1. Ca4LuO(BO3)3 (space group Cm): DFT (r2SCAN) rms displacement u_rms of Ca along [100] at T = 298 K 0.086 Å, root-mean-square displacement of calcium atoms along b at 298 K 0.106 Å, rms displacement of Ca along c at 298 K 0.084 Å, rms displacement u_rms of Lu along [100] at T = 298 K 0.068 Å, root-mean-square displacement of lutetium atoms along b at 298 K 0.088 Å, rms displacement of Lu along c at 298 K 0.067 Å
2. Ca2Se3O8 (space group P-1, No. 2): DFT (r2SCAN) rms displacement u_rms of Ca along [100] at T = 298 K 0.093 Å, root-mean-square displacement of calcium atoms along b at 298 K 0.105 Å, rms displacement of Ca along c at 298 K 0.092 Å, rms displacement u_rms of Se along [100] at T = 298 K 0.101 Å, root-mean-square displacement of selenium atoms along b at 298 K 0.094 Å, rms displacement of Se along c at 298 K 0.112 Å
3. orthorhombic ZnSb (space group Pbca): DFT (r2SCAN) rms displacement u_rms of Zn along [100] at T = 298 K 0.132 Å, root-mean-square displacement of zinc atoms along b at 298 K 0.118 Å, rms displacement of Zn along c at 298 K 0.121 Å, rms displacement u_rms of Sb along [100] at T = 298 K 0.094 Å, root-mean-square displacement of antimony atoms along b at 298 K 0.099 Å, rms displacement of Sb along c at 298 K 0.102 Å
4. Mn3Mg8O11 (space group R-3m, No. 166): r²SCAN+U rms displacement of Mg along c at 298 K 0.065 Å, root-mean-square displacement of magnesium perpendicular to the c axis at 298 K 0.066 Å, rms displacement of Mn along c at 298 K 0.068 Å, root-mean-square displacement of manganese perpendicular to the c axis at 298 K 0.070 Å, rms displacement of O along c at 298 K 0.067 Å, root-mean-square displacement of oxygen perpendicular to the c axis at 298 K 0.067 Å
5. skutterudite Sn3Ir2Se3 (space group R-3): DFT (r2SCAN) rms displacement of Sn along c at 298 K 0.076 Å, root-mean-square displacement of tin perpendicular to the c axis at 298 K 0.076 Å, rms displacement of Ir along c at 298 K 0.059 Å, root-mean-square displacement of iridium perpendicular to the c axis at 298 K 0.061 Å, rms displacement of Se along c at 298 K 0.071 Å, root-mean-square displacement of selenium perpendicular to the c axis at 298 K 0.071 Å
6. CuBa2PO (space group P21/m, No. 11): DFT (r2SCAN) rms displacement u_rms of Ba along [100] at T = 298 K 0.101 Å, root-mean-square displacement of barium atoms along b at 298 K 0.099 Å, rms displacement of Ba along c at 298 K 0.100 Å, rms displacement u_rms of Cu along [100] at T = 298 K 0.107 Å, root-mean-square displacement of copper atoms along b at 298 K 0.095 Å, rms displacement of Cu along c at 298 K 0.100 Å
7. Sr2H3I (space group P-3m1, No. 164): DFT (r2SCAN) rms displacement of Sr along c at 298 K 0.104 Å, root-mean-square displacement of strontium perpendicular to the c axis at 298 K 0.110 Å, rms displacement of H along c at 298 K 0.189 Å, root-mean-square displacement of hydrogen perpendicular to the c axis at 298 K 0.177 Å, rms displacement of I along c at 298 K 0.110 Å, root-mean-square displacement of iodine perpendicular to the c axis at 298 K 0.120 Å
8. weberite-type NbNd3O7 (space group Pnma, No. 62): DFT (r2SCAN) rms displacement u_rms of O along [100] at T = 298 K 0.081 Å, root-mean-square displacement of oxygen atoms along b at 298 K 0.091 Å, rms displacement of O along c at 298 K 0.114 Å